When randomly placed Si vacancies in PtSi in Pnma (6.0 per 100 lattice sites, or 12% of the Si sites, atoms at rest, averaged over directions) is calculated with PBEsol + Kubo-Greenwood (remark: not checked against measurements; the perfect host distorts too; part may come from the host's own distortion; a cell changed shape, which a film might not allow), the electrical resistivity in the T → 0 limit is 115 μΩ·cm and the residual resistivity per unit defect concentration is 19 μΩ cm per % of sites.
When the gas-phase reaction WBr6 + H2 → WHBr5 + HBr is calculated with ωB97M(2)//PBE0-D3(BJ) (remark: not checked against measurements), the reaction enthalpy at 298 K is 53.1 kJ mol⁻¹.